Simulation summary

1. clean NiSi(010) (Pnma setting, b the shortest axis), surface Ni atom (bonded to 4 Si, and to Cl of the adsorbate; 0.1 Å above the adsorbate-free surface's top heavy atom; one of 2 alike) beside reacted MoCl5 (split into Cl4Mo (on Ni and Si) and Cl (on Si)), coverage 0.89 per nm²: r2SCAN+rVV10 (remark: the thin slab distorts; the surface is metastable, as it has a lower form; other products may be lower) length of the shortest nickel–silicon bond 2.20 Å, length of the longest nickel–silicon bond 2.36 Å, Ni–Cl bond length to the adsorbate 2.60 Å